At the DFT-r2SCAN level, NbVW2 (F-43m) shows an electronic density of states near the Fermi level (within about 0.4 eV) of 0.856 states/eV per atom.